First-principles data

r²SCAN gives a Ga atom (bonded to 4 O; 3.05 Å from the defect) at an O vacancy (charge 0; the missing O was bonded to 1 In and 2 Ga; nearest metals Ga at 1.6 Å, In at 1.6 Å, Ga at 2.7 Å, Ga at 3.0 Å and In at 3.2 Å) in a-InGaO (In:Ga = 1:1) (remark: such values missed their lab check; a learned potential made the glass) a gallium-71 quadrupolar coupling C_Q of 10.0 MHz and an electric field gradient asymmetry parameter of 0.47.
r²SCAN predicts that a Ga atom (bonded to 5 O; 3.77 Å from the defect) at interstitial H (charge -1; as H on metal; nearest metals Ga at 1.6 Å, Ga at 2.8 Å, Ga at 2.9 Å, Ga at 3.0 Å and Ga at 3.2 Å) in Ga2O3 with an amorphous structure (remark: such values missed their lab check; a learned potential made the glass; usually not the lowest form at this charge) has a gallium-71 quadrupolar coupling C_Q of 18.1 MHz and an electric field gradient asymmetry parameter of 0.41.
LAK on r²SCAN geometries predicts that a Ga atom (with a share of the trapped electrons; neighbours O at 1.85, 1.87 and 1.90 Å; nearest metal In at 2.65 Å; 1.79 Å from the defect) at an O vacancy (charge 0; the missing O was bonded to 3 In and 1 Ga; nearest metals In at 1.7 Å, Ga at 1.8 Å, In at 2.4 Å, In at 2.6 Å and Zn at 3.3 Å) in a-InGaZnO4 at a low density of 5.53 g/cm³ (remark: such values missed their lab check; a learned potential made the glass) has a gallium-71 quadrupolar coupling C_Q of 10.2 MHz and an electric field gradient asymmetry parameter of 0.46.
LAK on r²SCAN geometries gives a Ga atom (bonded to 4 O; 3.81 Å from the defect) at an O vacancy holding one H (charge +1; as H on metal; the missing O was bonded to 3 In and 1 Ga; nearest metals In at 1.9 Å, In at 2.2 Å, In at 2.6 Å, Ga at 2.7 Å and In at 3.8 Å) in amorphous InGaZnO_x (In/Ga/Zn molar ratio 3/2/1) (remark: such values missed their lab check; a learned potential made the glass) a gallium-71 quadrupolar coupling C_Q of -23.8 MHz.
r²SCAN predicts that a Ga atom (bonded to 4 O; 3.62 Å from the defect) at an O vacancy (charge 0; the missing O was bonded to 1 In, 1 Ga and 1 Zn; nearest metals Ga at 1.6 Å, Zn at 1.8 Å, In at 2.0 Å, Zn at 3.4 Å and Ga at 3.5 Å) in amorphous InGaZnO_x (In/Ga/Zn molar ratio 1/2/1) (remark: such values missed their lab check; a learned potential made the glass) has a gallium-71 quadrupolar coupling C_Q of 19.2 MHz and an electric field gradient asymmetry parameter of 0.47.
LAK on r²SCAN geometries predicts that a Ga atom (with a share of the trapped electrons; neighbours O at 1.88, 1.89 and 1.96 Å; nearest metal Zn at 2.46 Å; 2.29 Å from the defect) at interstitial H (charge -1; as a hydroxyl; nearest metals Ga at 2.3 Å, Zn at 2.3 Å, Zn at 2.4 Å, Zn at 2.6 Å and Zn at 2.7 Å) in amorphous Ga-Zn oxide (Ga:Zn = 1:2) (remark: such values missed their lab check; a learned potential made the glass; metals trap two of the electrons, and in HSE06 such forms are almost never as stable as charge +1; includes a lasting rearrangement of the glass) has a gallium-71 quadrupolar coupling C_Q of -22.0 MHz and an electric field gradient asymmetry parameter of 0.79.
LAK on r²SCAN geometries predicts that a Ga atom (bonded to 4 O at 1.83 to 1.88 Å) in amorphous InGaZnO_x (In/Ga/Zn molar ratio 1/1/2) (pristine, quenched model 5) (remark: such values missed their lab check; a learned potential made the glass) has a gallium-71 quadrupolar coupling C_Q of -9.3 MHz.
r²SCAN gives a Ga atom (bonded to 5 O; 2.91 Å from the defect) at interstitial H (charge -1; as H on metal; nearest metals Ga at 1.6 Å, Ga at 2.4 Å, Ga at 2.9 Å, Ga at 3.0 Å and Zn at 3.1 Å) in amorphous Ga-Zn oxide (Ga:Zn = 5:1) (remark: such values missed their lab check; a learned potential made the glass; usually not the lowest form at this charge; the sign means little, as η is near 1) a gallium-71 quadrupolar coupling C_Q of 11.1 MHz and an electric field gradient asymmetry parameter of 0.94.
r²SCAN gives a Ga atom (bonded to 4 O; 3.78 Å from the defect) at an O vacancy holding one H (charge +1; as H on metal; the missing O was bonded to 1 In, 1 Ga and 1 Zn; nearest metals Zn at 1.8 Å, In at 2.2 Å, Ga at 2.7 Å, Zn at 3.3 Å and Zn at 3.7 Å) in amorphous InGaZnO_x (In/Ga/Zn molar ratio 1/3/2) (remark: such values missed their lab check; a learned potential made the glass) a gallium-71 quadrupolar coupling C_Q of -9.6 MHz and an electric field gradient asymmetry parameter of 0.57.
HSE06 on r²SCAN geometries gives a Ga atom (bonded to 4 O; 3.92 Å from the defect) at an O vacancy holding one H (charge +1; as H on metal; the missing O was bonded to 3 In and 1 Ga; nearest metals In at 2.2 Å, In at 2.2 Å, In at 2.3 Å, Ga at 2.4 Å and In at 3.1 Å) in amorphous InGaZnO_x (In/Ga/Zn molar ratio 4/1/1) (remark: such values missed their lab check; a learned potential made the glass) a gallium-71 quadrupolar coupling C_Q of 14.6 MHz.
LAK on r²SCAN geometries predicts that a Ga atom (bonded to 4 O at 1.81 to 1.91 Å) in amorphous InGaZnO_x (In/Ga/Zn molar ratio 1/3/6) (pristine, quenched model 4) (remark: such values missed their lab check; a learned potential made the glass) has a gallium-71 quadrupolar coupling C_Q of 19.8 MHz.
HSE06 on r²SCAN geometries gives a Ga atom (with a share of the trapped electrons; neighbours O at 1.89, 1.91 and 1.91 Å; nearest metal Zn at 2.71 Å; 1.69 Å from the defect) at an O vacancy (charge 0; the missing O was bonded to 1 In, 1 Ga and 2 Zn; nearest metals Ga at 1.7 Å, Zn at 1.9 Å, Zn at 2.0 Å, In at 2.9 Å and Ga at 3.2 Å) in amorphous In-Ga-Zn oxide (In:Ga:Zn = 4:2:3) (remark: such values missed their lab check; a learned potential made the glass) a gallium-71 quadrupolar coupling C_Q of -13.1 MHz and an electric field gradient asymmetry parameter of 0.78.
LAK on r²SCAN geometries gives a Ga atom (with a share of the trapped electrons; neighbours O at 1.85, 1.86 and 1.87 Å; nearest metal In at 2.48 Å; 4.38 Å from the defect) at interstitial H (charge -1; as a hydroxyl; nearest metals Ga at 2.3 Å, Ga at 2.4 Å, In at 2.6 Å, Ga at 2.8 Å and Ga at 3.0 Å) in a-InGaO (In:Ga = 1:5) (remark: such values missed their lab check; a learned potential made the glass; metals trap two of the electrons, and in HSE06 such forms are almost never as stable as charge +1; the sign means little, as η is near 1) a gallium-71 quadrupolar coupling C_Q of -19.2 MHz and an electric field gradient asymmetry parameter of 1.
LAK on r²SCAN geometries predicts that a Ga atom (bonded to 5 O; 3.62 Å from the defect) at an O vacancy (charge +2; the missing O was bonded to 2 In and 1 Ga; nearest metals Ga at 2.2 Å, In at 2.5 Å, In at 2.6 Å, Ga at 3.1 Å and In at 3.4 Å) in amorphous In-Ga-Zn oxide (In:Ga:Zn = 1:4:1) (remark: such values missed their lab check; a learned potential made the glass) has a gallium-71 quadrupolar coupling C_Q of 22.3 MHz.
HSE06 on r²SCAN geometries predicts that a Ga atom (bonded to 4 O; 3.31 Å from the defect) at an O vacancy holding one H (charge -1; as H on metal; the missing O was bonded to 3 Ga; nearest metals Ga at 1.9 Å, Ga at 1.9 Å, Ga at 2.3 Å, Zn at 3.2 Å and Ga at 3.3 Å) in amorphous Ga-Zn oxide (Ga:Zn = 2:1) (remark: such values missed their lab check; a learned potential made the glass; metals trap two of the electrons, and in HSE06 such forms are almost never as stable as charge +1) has a gallium-71 quadrupolar coupling C_Q of -13.6 MHz.
r²SCAN with semicore states predicts that a Ga atom (bonded to 4 O at 1.82 to 1.87 Å) (the higher in coupling of 2 such) in a-InGaO (In:Ga = 1:2) (pristine, quenched model 2) (remark: such values missed their lab check; a learned potential made the glass) has a gallium-71 quadrupolar coupling C_Q of 14.1 MHz.
r²SCAN predicts that a Ga atom (bonded to 4 O; 2.35 Å from the defect) at interstitial H (charge -1; as a hydroxyl; nearest metals Ga at 2.4 Å, In at 2.4 Å, Zn at 2.6 Å, In at 2.8 Å and In at 3.1 Å) in amorphous InGaZnO_x (In/Ga/Zn molar ratio 10/1/1) (remark: such values missed their lab check; a learned potential made the glass; metals trap two of the electrons, and in HSE06 such forms are almost never as stable as charge +1; includes a lasting rearrangement of the glass) has a gallium-71 quadrupolar coupling C_Q of 19.1 MHz and an electric field gradient asymmetry parameter of 0.88.
r²SCAN predicts that a Ga atom (bonded to 5 O; 3.83 Å from the defect) at interstitial H (charge -1; as a hydroxyl; nearest metals In at 2.6 Å, Ga at 2.6 Å, In at 2.8 Å, In at 2.8 Å and In at 3.1 Å) in a-InGaO (In:Ga = 3:1) (remark: such values missed their lab check; a learned potential made the glass; it may ionize in a larger cell; metals trap two of the electrons, and in HSE06 such forms are almost never as stable as charge +1; includes a lasting rearrangement of the glass) has a gallium-71 quadrupolar coupling C_Q of -13.6 MHz and an electric field gradient asymmetry parameter of 0.11.